{"compound": "gaseous Ta(CH2Ph)Cl4", "system": "name: (benzyl)tetrachlorotantalum", "method": "G0W0@ωB97X-D3(BJ)//ωB97X-D3(BJ)", "remark": "not checked against measurements", "E_B of occupied level 13 (numbered from the HOMO, degenerate levels grouped) [eV]": 13.3, "E_B of occupied level 14 (numbered from the HOMO, degenerate levels grouped) [eV]": 13.3, "E_B of occupied level 15 (numbered from the HOMO, degenerate levels grouped) [eV]": 13.8, "E_B of occupied level 16 (numbered from the HOMO, degenerate levels grouped) [eV]": 14.2, "E_B of occupied level 17 (numbered from the HOMO, degenerate levels grouped) [eV]": 14.4, "E_B of occupied level 18 (numbered from the HOMO, degenerate levels grouped) [eV]": 14.7}
{"compound": "gaseous CoF3", "system": "name: cobalt trifluoride", "method": "G0W0@ωB97X-D3(BJ)//ωB97X-D3(BJ)", "remark": "not checked against measurements", "E_B of occupied level 13 (numbered from the HOMO, degenerate levels grouped) [eV]": 18.9, "E_B of occupied level 14 (numbered from the HOMO, degenerate levels grouped) [eV]": 19.6, "E_B of occupied level 15 (numbered from the HOMO, degenerate levels grouped) [eV]": 36.2, "E_B of occupied level 16 (numbered from the HOMO, degenerate levels grouped) [eV]": 37.1}
{"compound": "gaseous CrO(OH)", "system": "name: hydroxooxochromium", "method": "G0W0@ωB97X-D3(BJ)//ωB97X-D3(BJ)", "remark": "not checked against measurements", "E_B of occupied level 13 (numbered from the HOMO, degenerate levels grouped) [eV]": 28.1, "E_B of occupied level 14 (numbered from the HOMO, degenerate levels grouped) [eV]": 30.6}
{"compound": "gaseous Cr(CO)4(PH3)", "system": "name: tetracarbonyl(phosphine)chromium", "method": "G0W0@ωB97X-D3(BJ)//ωB97X-D3(BJ)", "remark": "not checked against measurements", "E_B of occupied level 13 (numbered from the HOMO, degenerate levels grouped) [eV]": 18.5, "E_B of occupied level 14 (numbered from the HOMO, degenerate levels grouped) [eV]": 18.9, "E_B of occupied level 15 (numbered from the HOMO, degenerate levels grouped) [eV]": 21.9, "E_B of occupied level 16 (numbered from the HOMO, degenerate levels grouped) [eV]": 33.8, "E_B of occupied level 17 (numbered from the HOMO, degenerate levels grouped) [eV]": 34.3}
{"compound": "gaseous ZrEtCl3", "system": "name: trichloro(ethyl)zirconium", "method": "G0W0@ωB97X-D3(BJ)//ωB97X-D3(BJ)", "remark": "not checked against measurements", "E_B of occupied level 13 (numbered from the HOMO, degenerate levels grouped) [eV]": 38.3}
{"compound": "gaseous HfCl3(NEtMe)", "system": "name: trichloro(ethylmethylamido)hafnium", "method": "G0W0@ωB97X-D3(BJ)//ωB97X-D3(BJ)", "remark": "not checked against measurements", "E_B of occupied level 13 (numbered from the HOMO, degenerate levels grouped) [eV]": 15.5, "E_B of occupied level 14 (numbered from the HOMO, degenerate levels grouped) [eV]": 16.4, "E_B of occupied level 15 (numbered from the HOMO, degenerate levels grouped) [eV]": 16.9, "E_B of occupied level 16 (numbered from the HOMO, degenerate levels grouped) [eV]": 19.9, "E_B of occupied level 17 (numbered from the HOMO, degenerate levels grouped) [eV]": 22.4, "E_B of occupied level 18 (numbered from the HOMO, degenerate levels grouped) [eV]": 24.4}
{"compound": "gaseous [NbCl5]2", "system": "name: niobium pentachloride dimer", "method": "G0W0@ωB97X-D3(BJ)//ωB97X-D3(BJ)", "remark": "not checked against measurements", "E_B of occupied level 13 (numbered from the HOMO, degenerate levels grouped) [eV]": 14.9, "E_B of occupied level 14 (numbered from the HOMO, degenerate levels grouped) [eV]": 15.0, "E_B of occupied level 15 (numbered from the HOMO, degenerate levels grouped) [eV]": 24.8, "E_B of occupied level 16 (numbered from the HOMO, degenerate levels grouped) [eV]": 25.4, "E_B of occupied level 17 (numbered from the HOMO, degenerate levels grouped) [eV]": 26.0}
{"compound": "gaseous Co(NH2)2", "system": "name: diamidocobalt", "method": "G0W0@ωB97X-D3(BJ)//ωB97X-D3(BJ)", "remark": "not checked against measurements", "E_B of occupied level 13 (numbered from the HOMO, degenerate levels grouped) [eV]": 14.0, "E_B of occupied level 14 (numbered from the HOMO, degenerate levels grouped) [eV]": 14.9, "E_B of occupied level 15 (numbered from the HOMO, degenerate levels grouped) [eV]": 15.6, "E_B of occupied level 16 (numbered from the HOMO, degenerate levels grouped) [eV]": 15.7, "E_B of occupied level 17 (numbered from the HOMO, degenerate levels grouped) [eV]": 15.8, "E_B of occupied level 18 (numbered from the HOMO, degenerate levels grouped) [eV]": 25.4}